{"compound": "pristine α-Al₂O₃(0001)", "system": "C atom (bonded to 3 H and N; one of 2 alike) of intact adsorbed HNMe2, coverage 0.73 per nm²", "method": "r²SCAN ΔSCF on r²SCAN+rVV10 geometries", "binding energy Eb of the carbon 1s level with respect to the vacuum level of the surface without adsorbates (calibrated to one measured line) [eV]": 291.72}
{"compound": "bare Ru(0001)", "system": "C atom (bonded to N and 3 C) of intact adsorbed tBuNH2, coverage 0.99 per nm²", "method": "r²SCAN ΔSCF on r²SCAN+rVV10 geometries", "remark": "its lab check passed, but had no case like this", "EB(C 1s) (EF = 0, calibrated to one experimental line) [eV]": 286.40}
{"compound": "uncovered (110) face of molybdenum", "system": "C atom (bonded to 2 O and C, and to Mo of the surface) of intact adsorbed acetic acid, coverage 0.89 per nm²", "method": "RPBE ΔSCF on r²SCAN+rVV10 geometries", "EB(C 1s) (EF = 0, calibrated to one experimental line) [eV]": 286.56}
{"compound": "surface-hydroxylated anatase TiO₂(001) (4.7 OH_t/nm²)", "system": "C atom (in C2H5S; bonded to 2 H, C and S) of the adsorbed product of the step OH* + EtSH → SEt* + H2O, coverage 0.78 per nm²", "method": "r²SCAN ΔSCF on r²SCAN+rVV10 geometries", "remark": "its lab check passed, but had no case like this; the real surface's full reconstruction is left out; the product may have lower forms", "binding energy Eb of the carbon 1s level with respect to the vacuum level of the surface without adsorbates (calibrated to one measured line) [eV]": 290.37}
{"compound": "p(2×2) asymmetric-dimer reconstruction of clean Ge(100)", "system": "C atom (in C9H24HfN3; bonded to 2 H, N and C; one of 3 alike) of the adsorbed product of the step Hf(NEtMe)4 → Hf(NEtMe)3* + NEtMe*, coverage 0.78 per nm²", "method": "r²SCAN ΔSCF on r²SCAN+rVV10 geometries", "remark": "its lab check passed, but had no case like this; the product may have lower forms", "binding energy Eb of the carbon 1s level with respect to the vacuum level of the surface without adsorbates (calibrated to one measured line) [eV]": 290.80}
{"compound": "β-Si3N4(0001) with 6.0 NH2 and 6.0 NH per nm²", "system": "C atom (in C2H9N2Si; bonded to 3 H and N; one of 2 alike) of the adsorbed product of the step N-SiH(NMe2)2* + NH3 → N-SiH(NH2)(NMe2)* + HNMe2 (earlier: SiH(NMe2)3 binds at N-H and loses NMe2 as HNMe2), coverage 0.67 per nm²", "method": "HSE06 ΔSCF on r²SCAN+rVV10 geometries", "remark": "its lab check passed, but had no case like this; the product may have lower forms", "binding energy Eb of the carbon 1s level with respect to the vacuum level of the surface without adsorbates (calibrated to one measured line) [eV]": 289.98}
{"compound": "pristine RuAl(110)", "system": "C atom (bonded to 3 H and O; C-O 1.42 Å; one of 3 alike) of intact adsorbed Ti(OMe)4, coverage 1.00 per nm²", "method": "r²SCAN ΔSCF on r²SCAN+rVV10 geometries", "remark": "its lab check passed, but had no case like this", "EB(C 1s) (EF = 0, calibrated to one experimental line) [eV]": 285.92}
{"compound": "dried amorphous SiO2, with strained, exposed Si and 1.4 free OH per nm²", "system": "C atom (in C2H5; bonded to 2 H and C, and to Si of the surface) of reacted GaEt3 (split into C4H10Ga (on O) and C2H5 (on Si)), coverage 0.69 per nm²", "method": "HSE06 ΔSCF on r²SCAN+rVV10 geometries", "remark": "its lab check passed, but had no case like this; one small patch, and a learned potential made the glass; the surface is metastable, as it has a lower form; other products may be lower", "binding energy Eb of the carbon 1s level with respect to the vacuum level of the surface without adsorbates (calibrated to one measured line) [eV]": 290.38}
{"compound": "p(2×2) asymmetric-dimer reconstruction of clean Si(100)", "system": "C atom (bonded to O and W, and to Si of the surface) of intact adsorbed W(CO)6, coverage 0.85 per nm²", "method": "PBEsol ΔSCF on r²SCAN+rVV10 geometries", "remark": "its lab check passed, but had no case like this; at best metastable, as a reacted form is lower; less sure, as electrons probably drifted into a level that the hole pulls down", "binding energy Eb of the carbon 1s level with respect to the vacuum level of the surface without adsorbates (calibrated to one measured line) [eV]": 290.50}
{"compound": "bare a-InGaZnO₄", "system": "C atom (in C2H5O; bonded to 2 H, O and C) of reacted Si(OEt)4 (split into C6H15O3Si (on O and Zn) and C2H5O (on Zn)), coverage 0.86 per nm²", "method": "HSE06 ΔSCF on r²SCAN+rVV10 geometries", "remark": "its lab check passed, but had no case like this; one small patch, and a learned potential made the glass; other products may be lower", "binding energy Eb of the carbon 1s level with respect to the vacuum level of the surface without adsorbates (calibrated to one measured line) [eV]": 291.93}
{"compound": "uncovered (111) face of iridium", "system": "C atom (bonded to 2 O and C) of intact adsorbed EtCOOH, coverage 0.98 per nm²", "method": "RPBE ΔSCF on r²SCAN+rVV10 geometries", "remark": "its lab check passed, but had no case like this", "EB(C 1s) (EF = 0, calibrated to one experimental line) [eV]": 287.39}
{"compound": "a-HfO₂ (6.7 OH/nm²)", "system": "C atom (in C4H10Al; bonded to 3 H and C; one of 2 alike) of the adsorbed product of the step O-H* + AlEt3 → O-AlEt2* + C2H6, coverage 0.84 per nm²", "method": "PBEsol ΔSCF on r²SCAN+rVV10 geometries", "remark": "its lab check passed, but had no case like this; one small patch, and a learned potential made the glass; the product may have lower forms", "binding energy Eb of the carbon 1s level with respect to the vacuum level of the surface without adsorbates (calibrated to one measured line) [eV]": 288.86}
{"compound": "gaseous tris(dimethylamino)silane (SiH(NMe2)3)", "system": "C atom (bonded to 3 H and N; one of 6 alike), isolated molecule", "method": "RPBE ΔSCF on r²SCAN+rVV10 geometries", "C 1s core ionization energy (vacuum-level reference, calibrated using one measured peak) [eV]": 291.03, "C 1s CLS relative to C coordinated to 4 H in an isolated CH₄ molecule [eV]": 0.19}
{"compound": "pristine NiAl(110)", "system": "C atom (bonded to O and Co; one of 2 alike) of intact adsorbed Co(CO)3(NO), coverage 1.08 per nm²", "method": "RPBE ΔSCF on r²SCAN+rVV10 geometries", "remark": "its lab check passed, but had no case like this", "EB(C 1s) (EF = 0, calibrated to one experimental line) [eV]": 286.18}
{"compound": "gaseous N,N'-diisopropylformamidine (HiPr-fmd)", "system": "C atom (bonded to H, N and 2 C; C-N 1.45 Å, C-C 1.52 to 1.53 Å), isolated molecule", "method": "r²SCAN ΔSCF on r²SCAN+rVV10 geometries", "C 1s core ionization energy (vacuum-level reference, calibrated using one measured peak) [eV]": 290.91, "C 1s CLS relative to C coordinated to 4 H in an isolated CH₄ molecule [eV]": 0.07, "initial-state contribution to the C 1s core-level shift relative to C bonded to 4 H in gas-phase CH₄ [eV]": 1.14, "C 1s core-level shift minus its initial-state part, relative to C bonded to 4 H in gas-phase CH₄ [eV]": -1.07}
{"compound": "pristine monoclinic ZrO₂(1̄11)", "system": "C atom (in C4F4; bonded to 2 F and C, and to O of the surface) of reacted hexafluorobutadiene (split into C4F4 (on O and Zr) and 2 × F (on Zr)), coverage 0.75 per nm²", "method": "HSE06 ΔSCF on r²SCAN+rVV10 geometries", "remark": "its lab check passed, but had no case like this; other products may be lower", "binding energy Eb of the carbon 1s level with respect to the vacuum level of the surface without adsorbates (calibrated to one measured line) [eV]": 296.40}